Computed values

r²SCAN + spin-orbit coupling gives electrons in Sr2CaP4 (space group Fdd2) (remark: The undoped crystal's own electrons and holes change the coefficient by 10 μV/K or more up to 10¹⁸ per cm³ at 900 K, and the second set's often at heavier doping and lower temperature too. Those values hang on the gap, and on giving electrons and holes the same relaxation time. r2SCAN usually makes a gap too narrow. HSE06 gives these bands a gap of 1.50 eV) a Seebeck coefficient at 600 K and a carrier concentration of 1e+18 cm⁻³ of -633 uV/K, a Seebeck coefficient at 600 K and a carrier concentration of 1e+19 cm⁻³ of -436 uV/K, a Seebeck coefficient at 600 K and a carrier concentration of 1e+20 cm⁻³ of -248 uV/K and a Seebeck coefficient at 600 K and a carrier concentration of 1e+21 cm⁻³ of -94 uV/K.
r²SCAN + spin-orbit coupling gives electrons in Ba2HfSe2S2 (space group I4/mmm) (remark: The undoped crystal's own electrons and holes change the coefficient by 10 μV/K or more up to 10¹⁸ per cm³ at 900 K, and the second set's often at heavier doping and lower temperature too. Those values hang on the gap, and on giving electrons and holes the same relaxation time. r2SCAN usually makes a gap too narrow. HSE06 gives these bands a gap of 1.27 eV) a Seebeck coefficient at 600 K and a carrier concentration of 1e+18 cm⁻³ of -507 uV/K, a Seebeck coefficient at 600 K and a carrier concentration of 1e+19 cm⁻³ of -309 uV/K and a Seebeck coefficient at 600 K and a carrier concentration of 1e+20 cm⁻³ of -117 uV/K.